Crystal  Space group  Case  Functional  Remark  Calculated smallest direct gap [eV]
YCaO4  Cm  (010) facet, slab thickness = 7.5 Å  HSE06  -  0.386
VCoO4  Cmcm  -  HSE06  -  3.279
Tl3Na2Br5  C2/m  (110) facet, slab thickness = 8.4 Å  HSE06  -  3.924
CuFrO  Cmcm  (100) facet, slab thickness = 15.2 Å  HISS+SOC  -  2.017
Hg2NaRbBr6  R-3  -  mTASK  -  3.364
MgC2  P42/mnm  (110) facet, slab thickness = 8.3 Å  r2SCAN  -  3.022
Sn2ZrS6  P-31m  freestanding sheet, 3 ML  rVV10  doubtful: the cells may differ in a second way, such as a distortion that only some of them made, so their differences needn't come from the stated change  0.694
PbFCl-type BaFCl  -  (100) facet, slab thickness = 4.4 Å  r2SCAN  -  6.390